## Sr2YPtO6 (P2_1/c)
r²SCAN results
r.m.s. amplitude of vibration of platinum parallel to the a axis at 298 K: 0.052 Å
√⟨u_b²⟩ of Pt at 298 K: 0.053 Å
u_rms of Pt along c at 298 K: 0.052 Å
r.m.s. amplitude of vibration of oxygen parallel to the a axis at 298 K: 0.090 Å
√⟨u_b²⟩ of O at 298 K: 0.093 Å
u_rms of O along c at 298 K: 0.091 Å

## Ho2SiO4Se (Pbcm)
r²SCAN results
r.m.s. amplitude of vibration of holmium parallel to the a axis at 298 K: 0.069 Å
√⟨u_b²⟩ of Ho at 298 K: 0.067 Å
u_rms of Ho along c at 298 K: 0.080 Å
r.m.s. amplitude of vibration of silicon parallel to the a axis at 298 K: 0.056 Å
√⟨u_b²⟩ of Si at 298 K: 0.061 Å
u_rms of Si along c at 298 K: 0.060 Å

## Ti3GaC2 MAX phase
r²SCAN results
u_rms of Ti along c at 298 K: 0.053 Å
rms vibrational amplitude of titanium in a direction perpendicular to c at 298 K: 0.053 Å
u_rms of Ga along c at 298 K: 0.061 Å
rms vibrational amplitude of gallium in a direction perpendicular to c at 298 K: 0.108 Å
u_rms of C along c at 298 K: 0.063 Å
rms vibrational amplitude of carbon in a direction perpendicular to c at 298 K: 0.058 Å

## lithium barium orthosilicate (P6_3cm)
r²SCAN results
u_rms of Li along c at 298 K: 0.108 Å
rms vibrational amplitude of lithium in a direction perpendicular to c at 298 K: 0.112 Å
u_rms of Ba along c at 298 K: 0.113 Å
rms vibrational amplitude of barium in a direction perpendicular to c at 298 K: 0.110 Å
u_rms of Si along c at 298 K: 0.074 Å
rms vibrational amplitude of silicon in a direction perpendicular to c at 298 K: 0.073 Å

## Ag3PSe4 (Pmn21)
r²SCAN results
r.m.s. amplitude of vibration of silver parallel to the a axis at 298 K: 0.203 Å
√⟨u_b²⟩ of Ag at 298 K: 0.187 Å
u_rms of Ag along c at 298 K: 0.197 Å
r.m.s. amplitude of vibration of phosphorus parallel to the a axis at 298 K: 0.118 Å
√⟨u_b²⟩ of P at 298 K: 0.114 Å
u_rms of P along c at 298 K: 0.115 Å

## CaPt(BO3)2 (R-3)
r²SCAN results
u_rms of O along c at 298 K: 0.094 Å
rms vibrational amplitude of oxygen in a direction perpendicular to c at 298 K: 0.072 Å

## francisite-type ErCu3O2(SeO3)2Cl
r²SCAN results
r.m.s. amplitude of vibration of selenium parallel to the a axis at 298 K: 0.084 Å
√⟨u_b²⟩ of Se at 298 K: 0.081 Å
u_rms of Se along c at 298 K: 0.078 Å
r.m.s. amplitude of vibration of chlorine parallel to the a axis at 298 K: 0.239 Å
√⟨u_b²⟩ of Cl at 298 K: 0.194 Å
u_rms of Cl along c at 298 K: 0.131 Å

## Mg2VO3 (Immm)
r2SCAN+U results
r.m.s. amplitude of vibration of magnesium parallel to the a axis at 298 K: 0.063 Å
√⟨u_b²⟩ of Mg at 298 K: 0.066 Å
u_rms of Mg along c at 298 K: 0.063 Å
r.m.s. amplitude of vibration of vanadium parallel to the a axis at 298 K: 0.059 Å
√⟨u_b²⟩ of V at 298 K: 0.053 Å
u_rms of V along c at 298 K: 0.053 Å

## K2Co3V2O8(OH)2 (C2/m)
r2SCAN+U results
r.m.s. amplitude of vibration of vanadium parallel to the a axis at 298 K: 0.080 Å
√⟨u_b²⟩ of V at 298 K: 0.078 Å
u_rms of V along c at 298 K: 0.073 Å
r.m.s. amplitude of vibration of oxygen parallel to the a axis at 298 K: 0.099 Å
√⟨u_b²⟩ of O at 298 K: 0.102 Å
u_rms of O along c at 298 K: 0.092 Å

## KPr(SeO4)2 (P21/c)
r²SCAN results
r.m.s. amplitude of vibration of selenium parallel to the a axis at 298 K: 0.094 Å
√⟨u_b²⟩ of Se at 298 K: 0.085 Å
u_rms of Se along c at 298 K: 0.080 Å
r.m.s. amplitude of vibration of oxygen parallel to the a axis at 298 K: 0.128 Å
√⟨u_b²⟩ of O at 298 K: 0.121 Å
u_rms of O along c at 298 K: 0.115 Å

## Gd4Zr3O12 (P-1)
r²SCAN results
r.m.s. amplitude of vibration of gadolinium parallel to the a axis at 298 K: 0.065 Å
√⟨u_b²⟩ of Gd at 298 K: 0.060 Å
u_rms of Gd along c at 298 K: 0.064 Å
r.m.s. amplitude of vibration of zirconium parallel to the a axis at 298 K: 0.058 Å
√⟨u_b²⟩ of Zr at 298 K: 0.059 Å
u_rms of Zr along c at 298 K: 0.066 Å

## double perovskite Ca2ScOsO6
r²SCAN results
r.m.s. amplitude of vibration of osmium parallel to the a axis at 298 K: 0.050 Å
√⟨u_b²⟩ of Os at 298 K: 0.049 Å
u_rms of Os along c at 298 K: 0.050 Å
r.m.s. amplitude of vibration of oxygen parallel to the a axis at 298 K: 0.078 Å
√⟨u_b²⟩ of O at 298 K: 0.079 Å
u_rms of O along c at 298 K: 0.080 Å